Calculated properties

harmonic transition-state theory on r²SCAN+rVV10//rev-vdW-DF2 run on decomposition of chemisorbed or physisorbed Hf(NH3)I to surface-bound Hf(NH2)I and H on Hf/N-terminated HfN(100) (remark: the same calculation in rev-vdW-DF2 missed its lab check on barriers; the barrier may be too low, as DFT didn't follow the whole path) finished: log₁₀ of the forward rate constant kf (s⁻¹) at 200 °C = 8.8, log₁₀ of the forward rate constant kf (s⁻¹) at 300 °C = 9.4, log₁₀ of the forward rate constant kf (s⁻¹) at 400 °C = 9.8, log10 of the reverse rate constant in s⁻¹ at 300 °C, per site at unit coverages = -7.5
harmonic transition-state theory on RPBE//rev-vdW-DF2 run on reaction tmeda* → CH3N(CH2)CH2CH2N(CH3)CH3* + H* on Al-terminated NiAl(100), tmeda: tetramethylethylenediamine finished: log₁₀ of the forward rate constant kf (s⁻¹) at 200 °C = 0.7, log₁₀ of the forward rate constant kf (s⁻¹) at 300 °C = 2.8, log₁₀ of the forward rate constant kf (s⁻¹) at 400 °C = 4.4, log10 of the reverse rate constant in s⁻¹ at 300 °C, per site at unit coverages = -3.1, reactive sticking coefficient at 300 °C (log10) = -15.9
harmonic transition-state theory on rev-vdW-DF2 run on reaction Ru(CH2CHCH2)2(cod)* + O* → Ru(CH2CHCH2)(cod)* + CH2CHCH2O* on Ru(0001) precovered with 7.5 O per nm², 1.59 nm² cell, cod: 1,5-cyclooctadiene (remark: this method missed its lab check on clean surfaces' barriers; the barrier may be too high, as the path starts above the reactants' lowest state; only an estimate, as no saddle converged; may be too fast, as any rise to the separated fragments isn't counted) finished: common logarithm of the rate constant of the forward reaction in s⁻¹ per site, at 200 °C and unit coverages = -4.7, common logarithm of the rate constant of the forward reaction in s⁻¹ per site, at 300 °C and unit coverages = -1.6, common logarithm of the rate constant of the forward reaction in s⁻¹ per site, at 400 °C and unit coverages = 0.6
harmonic transition-state theory on optB88-vdW//rev-vdW-DF2 run on reaction Ir(EtCp)(chd)* + O* → Ir(EtCp)* + cyclo[CH(O)CHCH2CH2CHCH]* on Ir(111) precovered with 5.0 O per nm², 1.61 nm² cell, chd: 1,3-cyclohexadiene (remark: the same calculation in rev-vdW-DF2 missed its lab check on clean surfaces' barriers; an adsorbed state may be short-lived; the barrier may be too high, as the path starts above the reactants' lowest state; a lower path, on which other bonds change too, may exist; the barrier may be too low, as DFT didn't follow the whole path; the path may rise further; only an estimate, as no saddle converged; may be too fast, as any rise to the separated fragments isn't counted) finished: common logarithm of the rate constant of the forward reaction in s⁻¹ per site, at 200 °C and unit coverages = -11.9, common logarithm of the rate constant of the forward reaction in s⁻¹ per site, at 300 °C and unit coverages = -7.5, common logarithm of the rate constant of the forward reaction in s⁻¹ per site, at 400 °C and unit coverages = -4.4